DFT results

Q: What does r2SCAN molecular dynamics give for the recoil ejection of N from the surface of GaN(0001), with H on three in four of the top Ga atoms (N atom 2.31 Å below the topmost atom, with 4 N-Ga bonds to the surface, 11.93 eV recoil along the outward surface normal, 1.05 nm² cell, 0 K, single trajectory)?
A: The force pulling the N back (at 50.73 fs) is 0.71 eV/Å, the force pulling the N back (at 67.12 fs) is 0.50 eV/Å and the force pulling the N back (at 87.45 fs) is 0.18 eV/Å.